Calculated properties

Task: estimate the PBEsol on HSE06 geometries result for W_Ga in zinc-blende gallium monoarsenide (charge 0, spin 1/2, about D2d symmetry, nucleus: W with 4 As at 2.45 Å, part of the defect and with the most spin) (remark: the ground state is unsure).
Answer: net spin within the atom's Voronoi cell 0.712 electrons

Q: What does HSE06-D3(BJ)//r2SCAN+rVV10 give for the reaction O-AlH2(NMe3)* + O3 → O-AlH(NMe3)(OOOH)* (oxidant's insertion; following O-H* + AlH3(NMe3) → O-AlH2(NMe3)* + H2; the grafted Al is bonded to one O of the surface) on α-cristobalite SiO2(101) with 4.9 single silanols per nm² (1.63 nm² cell) (remark: not checked against measurements)?
A: The energy of adsorption before reaction, with negative values for bound states is -0.25 eV, the product energy referenced to the separated reactants is -4.17 eV and the energy of reaction from isolated reactants to product, at the best site identified is -4.35 eV.

Q: What does LC-ωPBE-D3(BJ)/SMD//B3LYP-D4 give for the breaking of the Si-O bond in a cluster model of SiO2, SiF3-OSiH3, on reaction with H3PO4 in the aqueous phase (microsolvated with 1 extra H2O, 1 mol·L⁻¹ etchant, associative (via adduct)) (remark: this method missed its lab check; the change with temperature is unreliable)?
A: The log10 of the Eyring rate constant per bond (s⁻¹) at 80 °C and 1 M etchant is 3.0 and the log10 of the Eyring rate constant per bond (s⁻¹) at 160 °C and 1 M etchant is 3.0.

Q: What does r2SCAN+rVV10 on r2SCAN geometries give for an extra Ag atom in amorphous SiO2 with one OH group to six Si (charge -1, Fermi level at mid-gap, mean over cells' lowest sites) (remark: not checked against measurements; the glass is a bond-switching model)?
A: The E_sol vs. bulk Ag is 3.44 eV and the dissolution energy with respect to a free Ag atom is 0.27 eV.

Task: estimate the r2SCAN result for the 16 O atoms (those within 4 Å of the defect) at an O vacancy holding two H (charge 0; as two H on metals; the missing O was bonded to 2 In, 1 Ga and 1 Zn; nearest metals In at 2.0 Å, Ga at 2.3 Å, Zn at 2.6 Å, In at 2.6 Å and Zn at 3.5 Å) in low-density a-InGaZnO4 model with ρ = 4.75 g·cm⁻³ (remark: not checked against measurements; a learned potential made the glass; includes a lasting rearrangement of the glass).
Answer: average O 1s XPS binding-energy shift (initial-state approximation, referenced to the same atoms without the defect) 0.10 eV

Q: What does CCSD(T)//ωB97X-D3(BJ) give for the gas-phase dissociative ionization e⁻ + Ti(OEt)2 → Ti(OEt) + OEt⁺ (rearranged) + 2 e⁻ (remark: not checked against measurements; a ground state's spin is unsure)?
A: The thermochemical threshold at 0 K is 11.59 eV.

Q: What does HSE06 give for Mn_Ge in rutile germanium(IV) oxide (#136) (charge 0, spin 3/2, about D2h symmetry, nucleus: O with 2 Ge at 1.88 Å and 1 Mn at 1.91 Å, 1.91 Å from the atom with the most spin, mean of 2 alike)?
A: The p-projected spin magnetization within the atom's PAW sphere is -0.011 electrons.

Task: estimate the r2SCAN-D4//ωB97X-D3(BJ) result for the reactant complex (RC) of the protolysis WO2Cl2(g) + H2O2(g) → WO2(OOH)Cl(g) + HCl(g) (total electron spin 0) (remark: not checked against measurements).
Answer: H − H(separated reactants) at 298 K -46.0 kJ/mol

Q: What does HSE06 give for B_S in 1T-hafnium(IV) sulfide (#164)?
A: The r_min(B–Hf), charge state q = -2 is 2.23 angstrom and the magnitude of the B displacement from its lattice site for defect charge -2 is 0.26 angstrom.

Task: estimate the binary-encounter-Bethe (BEB) theory on G0W0 levels//ωB97X-D3(BJ) result for gaseous HfCp(OMe) (name: (cyclopentadienyl)(methoxo)hafnium) (remark: not checked against measurements; spin-contaminated).
Answer: total electron ionization (EI) cross-section maximum 23.2 Å² and electron energy E_max at peak ionization cross section 68 eV

Task: estimate the HISS result for carbon substituted for silicon near the interface of SiO2 with the (1-100) face of 4H-SiC (layer: amorphous SiO2, distance from interface 1: 0.3 Å, bonded atoms: 1 C + 3 O) (remark: one site in one model; includes a wider rearrangement of the stack; involves a charge that breaks a bond of the interface's own; the same calculation in HSE06 missed its lab check).
Answer: effective correlation energy U_eff at charge state -1 -2.23 eV

Q: What does RPBE//r2SCAN+rVV10 give for the reaction 1/2 H2(g) → H(surface) on silver (111) surface, bare before adsorption, with 3.5 × 10¹⁴ H atoms/cm² adsorbed (0.86 nm² surface cell) (remark: r2SCAN+rVV10 missed its lab check)?
A: The mean differential reaction energy over the range from zero to this coverage is 0.33 eV and the mean reaction energy between 1.2 nm⁻² and this coverage is 0.28 eV.

Q: What does DD-r2SCAN give for a nearest-neighbor V_Si–C_Si pair in 4H-carborundum (hexagonal and quasi-cubic Si sites, net spin 0 μB at charge 0 and 1 μB at charge -1, metastable configuration at charge -1) (remark: the spin is unsure; may be a broken-symmetry spin state; such values missed their lab check)?
A: The vertical PL energy, conduction band electron captured by the defect at q = 0 is 1.41 eV, the vertical excitation energy from the defect level to the CBM, initial charge state -1 is 2.11 eV, the vertical photoluminescence energy for hole capture at charge -1 is 1.40 eV and the vertical optical transition energy for hole ionization at q = 0 is 2.09 eV.

Q: What does B2GP-PLYP-D3(BJ)//ωB97X-D3(BJ) give for the gas-phase dissociative electron attachment e⁻ + CoH(iPr-amd) → CoH + iPr-amd⁻ (iPr-amd: N,N'-diisopropylacetamidinato) (remark: not checked against measurements; spin-contaminated; an electronic state is unsure)?
A: The thermochemical threshold at 0 K is 2.25 eV.

Task: estimate the r2SCAN result for the (001) surface of TiGe2 (titanium digermanide) (#70) (C54 structure with b < a < c, 17.5 Å slab, 1×1 surface cell relaxed, interplanar gap at the cut 2.19 Å, Ti and Ge outermost on both sides, Ti atom whose depth below the outermost atom is 0.19 Å) (remark: the slab may have begun to change phase, so it may depend on the thickness).
Answer: outward displacement from the ideal bulk position -0.06 angstrom, lateral displacement relative to the bulk-terminated position 0.00 angstrom, net Bader charge 1.24 e and nearest Ti–Ge separation 2.565 angstrom

Q: What does HSE06 give for interstitial Rh in β-Si3N4 (P63/m) (charge -2, spin 1/2, about C3h symmetry, nucleus: N with 3 Si at 1.73 to 1.74 Å, 6.0 Å from the atom with the most spin, mean of 6 alike) (remark: this charge is never the stable one)?
A: The smallest-magnitude principal value of the ¹⁴N hyperfine tensor is 1.42 MHz, the principal component of A(¹⁴N) with the second-largest magnitude is 1.42 MHz, the largest-magnitude principal component of the nitrogen-14 hyperfine interaction is 1.67 MHz and the core spin-polarisation contribution to the ¹⁴N Fermi contact term is -0.03 MHz.